Computed values

DFT-r2SCAN run on V5Rh6Si [Immm] finished: plasma frequency = 1.85 eV, rms Fermi velocity = 2.32 ×10⁵ m/s, resistivity times mean free path = 38.1 ×10⁻¹⁶ Ω m², lowest plasma frequency = 1.23 eV, highest plasma frequency = 2.25 eV, resistivity times mean free path along best axis = 24.5 ×10⁻¹⁶ Ω m²
DFT-r2SCAN run on RbAl3P6O20 [C2221] finished: electrons per atom (filled shells, Rb 4p) = 6.0, band centre from the valence band top (filled shells, Rb 4p) = -8.02 eV, electrons per atom (filled shells, Al 3p) = 0.7, band centre from the valence band top (filled shells, Al 3p) = -5.22 eV, electrons per atom (filled shells, P 3p) = 1.1, band centre from the valence band top (filled shells, P 3p) = -5.51 eV